formula & symmetry & case & method & remark & DOS within ~0.2 eV of E$_{F}$ [states/eV per atom] \\
\hline
L10 AuCu & #123 & (110) facet, d$_{slab}$ = 6.0 Å & RPBE & doubtful & 0.319 \\